First-principles data

1. mono-H-terminated Si(100)-(2×1) (one H bonded to each dimer atom), etch step (*Si)2(*SiH)SiH + Br2(g) → (*Si)2SiHBr + *SiHBr (Br2 breaking the Si-Si dimer bond), 1.18 nm² surface cell: HSE06-D3(BJ)//r2SCAN+rVV10 (remark: not checked against measurements) adsorption energy of the reactant in the initial state, negative when bound -0.43 eV, reaction energy from the separated reactants to the product -2.76 eV